- P42/mnm MnF2(101) on P42/mnm FeF2(101), fit 2: r2SCAN+rVV10 with HSE06 band edges band offset VBM(MnF2) − VBM(FeF2) -1.19 eV, band offset CBM(MnF2) − CBM(FeF2) -0.0830 eV
- Si (110)/K2SO4 (100) junction, coincidence cell 3: r2SCAN+rVV10 with HSE06 band edges band offset VBM(Si) − VBM(K2SO4) 2.86 eV, band offset CBM(Si) − CBM(K2SO4) -3.61 eV
- P-3m1 CaI2(0001) on F-43m GaAs(111)B, fit 2: r2SCAN+rVV10 with HSE06 band edges band offset VBM(CaI2) − VBM(GaAs) -2.87 eV, band offset CBM(CaI2) − CBM(GaAs) 0.104 eV
- Cu3VSe4 (110)/Si (110) junction, coincidence cell 2: r2SCAN+rVV10 with HSE06 band edges band offset VBM(Cu3VSe4) − VBM(Si) -0.394 eV, band offset CBM(Cu3VSe4) − CBM(Si) 0.187 eV
- P63/m Sr3GaN3(0001) on P42/nmc ZrO2(101): r2SCAN+rVV10 with HSE06 band edges band offset VBM(Sr3GaN3) − VBM(ZrO2) 1.70 eV, band offset CBM(Sr3GaN3) − CBM(ZrO2) -2.57 eV
- BeO (10-10)/ZnSiO3 (100) junction: r2SCAN+rVV10 with HSE06 band edges band offset VBM(BeO) − VBM(ZnSiO3) -0.793 eV, band offset CBM(BeO) − CBM(ZnSiO3) 3.25 eV
- InN (11-20)/Sr2Nb2O7 (010) junction: r2SCAN+rVV10 with HSE06 band edges band offset VBM(InN) − VBM(Sr2Nb2O7) 2.27 eV, band offset CBM(InN) − CBM(Sr2Nb2O7) -1.10 eV
- GaS (0001)/6H SiC (0001)B junction: r2SCAN+rVV10 with HSE06 band edges band offset VBM(GaS) − VBM(SiC) -0.965 eV, band offset CBM(GaS) − CBM(SiC) -1.60 eV
- Cs2HgO2 (001)/AgInO2 (01-12) junction: r2SCAN+rVV10 with HSE06 band edges band offset VBM(Cs2HgO2) − VBM(AgInO2) 0.989 eV, band offset CBM(Cs2HgO2) − CBM(AgInO2) 2.78 eV
- P-4m2 AlGaAs2(100) [zincblende (110)] on C2/m Ga2O3(100): r2SCAN+rVV10 with HSE06 band edges band offset VBM(AlGaAs2) − VBM(Ga2O3) 3.22 eV, band offset CBM(AlGaAs2) − CBM(Ga2O3) 0.799 eV
- CaO (100)/cubic CdSe (110) junction: r2SCAN+rVV10 with HSE06 band edges band offset VBM(CaO) − VBM(CdSe) -0.645 eV, band offset CBM(CaO) − CBM(CdSe) 3.28 eV
- CaS (100)/LaBr3 (10-11) junction: r2SCAN+rVV10 with HSE06 band edges band offset VBM(CaS) − VBM(LaBr3) 1.31 eV, band offset CBM(CaS) − CBM(LaBr3) 0.303 eV